Computed values

With r2SCAN meta-GGA, we obtain for interstitial carbon in tetragonal NTi2 (space group #136) (alternative low-energy site, C coordinated by 6 Ti, 1.78 Å from the nearest ideal Ti position) a shortest C-Ti interatomic distance of 1.98 Å.
With r²SCAN-D4//ωB97X-D3(BJ), we obtain for the gas-phase reaction Si(CH3)3(N(CH3)2) + SiH(OSiH3)3 → SiH(CH3)3 + Si(OSiH3)3(N(CH3)2) (second reactant: a molecular model of a hydride; surface modeled: silica) (remark: not checked against measurements) a heat of reaction ΔH at 298 K of -22.6 kJ/mol.
Calculations on the reaction Hf* + 4 F* + 2 SiCl4(g) → Hf vacancy + HfF2Cl2(g) + 2 SiFCl3(g) at a top Hf atom (originally bonded to 5 F and 1 O) on amorphous HfO2 surface with an F coverage of 6.7 nm⁻² (1.19 nm² slab cell) with rev-vdW-DF2//r²SCAN+rVV10 (remark: r2SCAN+rVV10 missed its lab check on which materials etch; one patch of a glass that a learned potential made; the surface is metastable, as it has a lower form) yield an energy change of the overall reaction per etched atom of 2.86 eV.
Calculations on a substitutional germanium atom occupying the silicon site at the (0001) stacking fault of type I3 (T2) in hexagonal Si (space group #194) (q = 0) with r²SCAN (VASP) (remark: not checked against measurements; no larger than its uncertainty) yield a Δγ per 1% of sites (dilute random solution estimate) of 0.1 mJ/m².
With PBE0-D3(BJ)//ωB97X-D3(BJ), we obtain for the gas-phase dissociative electron attachment e⁻ + Si(nBu)F3 → SiF3⁻ + nBu (remark: not checked against measurements) a thermochemical onset at 0 K of 1.77 eV.
Calculations on the polar Pca2₁ phase of Hf0.5Zr0.5O2 with 6.25 cat.% Y and compensating vacancies on 1.56% of O sites (ε = -2% (biaxial), (001) film, Hf15Zr15Y2O63 SQS supercell, uniform P reversal, spacer and polar layers trading places) with DFT-LDA (remark: the same calculation in r2SCAN+rVV10 missed its lab check; real films switch at far lower fields) yield an Ec,int from the path's maximum slope, forward direction of 8.9 MV/cm and a theoretical intrinsic coercivity from the steepest slope of the polarization-reversal path, backward of 6.8 MV/cm.
Calculations on the gas-phase ligand exchange Ru(dmpd)2 + Al(CH3)3 → Ru(dmpd)(CH3) + Al(dmpd)(CH3)2 (dmpd: 2,4-dimethylpentadienyl) with transition-state theory with Eckart tunneling on PW6B95-D3(BJ)//ωB97X-D3(BJ) (remark: not checked against measurements; in ωB97M-V at 300 °C it's limited by the products' separation, so only an upper bound) yield a log₁₀ of the rate coefficient in cm³ molecule⁻¹ s⁻¹ at 100 °C in the high-pressure limit of -36.7, a log₁₀ of the rate coefficient in cm³ molecule⁻¹ s⁻¹ at 200 °C in the high-pressure limit of -30.3, a log₁₀ of the rate coefficient in cm³ molecule⁻¹ s⁻¹ at 300 °C in the high-pressure limit of -26.2 and a log₁₀ of the rate coefficient in cm³ molecule⁻¹ s⁻¹ at 400 °C in the high-pressure limit of -23.2.
Calculations on one F atom replacing one O atom in amorphous In-Ga-Zn oxide (In:Ga:Zn atomic ratio 1:3:6) (averaged over sites, Fermi level at EC, chemical potentials from ½F2 and ½O2) with HISS (remark: a learned potential made the glass; not checked against measurements; some of its traps are shallow in r2SCAN, and may ionise in a larger cell) yield a formation energy in charge state -1 of 0.30 eV.
With PBEsol + Boltzmann transport with a constant mean free path, we obtain for monoclinic Ir4Si5 (space group #11) (after r2SCAN structural relaxation, unit cell with b < a < c) (remark: not checked against measurements) a [ρ(B) − ρ(0)]/ρ(0) (orbital, B ⊥ J, mean of three axes, Bλ = 100 T nm) of 1.2 %, a [ρ(B) − ρ(0)]/ρ(0) (orbital, B ⊥ J, mean of three axes, Bλ = 1000 T nm) of 33 %, a three-axis-averaged longitudinal orbital magnetoresistance at Bλ = 100 T·nm of 0.40 % and a three-axis-averaged longitudinal orbital magnetoresistance at Bλ = 1000 T·nm of 10 %.
With r²SCAN+rVV10//rev-vdW-DF2, we obtain for the reaction MeCpH* → (MeCp)* + H* on Pt(111) (MeCpH: 1-methylcyclopentadiene) (remark: not checked against measurements) a reaction energy for separately adsorbed reactants and products of -0.29 eV.
With HSE06 on r²SCAN geometries, we obtain for an O atom (bonded to 2 Ga and 1 Zn; 3.94 Å from the defect) at an O vacancy (charge +2; the missing O was bonded to 2 Ga and 1 Zn; nearest metals Ga at 2.3 Å, Ga at 2.8 Å, Zn at 3.4 Å and In at 4.0 Å) in reduced-density amorphous InGaZnO4 (ρ = 5.24 g cm⁻³) (remark: such values missed their lab check; a learned potential made the glass) a ¹⁷O NMR quadrupolar coupling parameter C_Q of 5.74 MHz.
Calculations on gaseous TaCl4(OMe) (name: tetrachloro(methoxo)tantalum) with ωB97M-V without VV10//ωB97X-D3(BJ) (remark: not checked against measurements) yield an average static electronic dipole polarizability of 17.7 Å^3.
Calculations on an In atom (bonded to 5 O; 3.06 Å from the defect) at interstitial H (charge -1; as H on metal; nearest metals In at 1.9 Å, In at 1.9 Å, In at 3.1 Å, Zn at 3.1 Å and Zn at 3.2 Å) in a-InZnO (In:Zn = 1:2) with r2SCAN meta-GGA (remark: not checked against measurements; a learned potential made the glass; usually not the lowest form at this charge; without the cell's charged background, about 0.2 eV higher per unit of positive charge; with the core hole its sign may differ) yield an In 1s BE shift (initial state only) vs. mean In BE of the defect-free film of 0.05 eV and an initial-state In 1s core-level binding energy shift relative to the same atom in the defect-free structure of -0.09 eV.
With r²SCAN+rVV10//PBE0-D3(BJ), we obtain for the gas-phase reaction MoH2Cp2 → MoHCp2 + H (remark: not checked against measurements) a ΔH_rxn at 298 K of 276.5 kJ/mol.
Calculations on an Si2=N• dangling bond near the Si3N4/polar Al0.25Ga0.75N interfaces (3.3 Å into the amorphous Si3N4 from interface 2, the N face, (000-1), of Al0.25Ga0.75N against Si3N4, total charge +1, reaction: N-H + H on an anion → bare N + H2) with r2SCAN meta-GGA (remark: one path at one site in one model; the end differs between HSE06 and r2SCAN; a lower spin state wasn't relaxed; only H's modes are counted; not checked against measurements) yield a ZPE correction to Ea,fwd with ordinary hydrogen (protium) of -0.341 eV, a zero-point energy correction to the forward activation energy, with deuterium of -0.241 eV, a zero-point correction to the reverse barrier with hydrogen of -0.126 eV, a ΔZPE of the reverse barrier with deuterium of -0.089 eV, a ZPE correction to the reaction energy (H) of -0.215 eV and a ΔZPE of reaction for D of -0.152 eV.
Calculations on tetragonal (P42/nmc) ZrO2 with La on 6.25% of the cation sites, compensating vacancies on 1.56% of the O sites and uncompensated vacancies on 3.12% of the O sites (stress-free, one quasi-random Zr30La2O61 cell) with r²SCAN+rVV10 (remark: not checked against measurements) yield a shortest edge length of the pseudo-cubic unit cell of 5.111 Å, a pseudocubic lattice parameter bpc, with apc ≤ bpc ≤ cpc of 5.117 Å and a largest pseudocubic lattice parameter of 5.215 Å.